Compound & System & Method & Remark & Result \\
\hline
reaction Co(Me-amd)* → Co(CH3NC(CH3)NCH2)* + H* on Co/Si-terminated CoSi2(110) & Me-amd: N,N'-dimethylacetamidinate & harmonic transition-state theory on RPBE//rev-vdW-DF2 & - & log10 of the forward rate constant in s⁻¹ (200 °C) 4.9; log10 of the forward rate constant in s⁻¹ (300 °C) 6.3; log10 of the forward rate constant in s⁻¹ (400 °C) 7.2; log10 of the backward rate constant in s⁻¹ (300 °C, per site at unit coverages) 7.8 \\
polar orthorhombic (Pca21) Hf0.5Zr0.5O2 with In on 12.5% of the cation sites and Ta on 12.5% of the cation sites & stress-free, one quasi-random Hf12Zr12In4Ta4O64 cell, uniform polarization reversal with oxygen crossing the cation planes, through Pbcm & LDA & the same calculation in r2SCAN+rVV10 missed its lab check; real films switch at far lower fields & intrinsic coercive field from the path's steepest slope (forward) 17.7 MV/cm; intrinsic coercive field from the path's steepest slope (backward) 15.9 MV/cm \\